DFT results

When silicon disulfide in P4₂/nmc (using the GeS₂ cell parameters) is calculated with r²SCAN+D3(BJ) (remark: doubtful: a control may not isolate what it is meant to, or may not be quite as described), the bulk modulus B is 26 GPa.
We ran SevenNet-l3i5 (machine-learned potential) on RuRhCo4 in C2/m and found that its bulk modulus B is 199 GPa.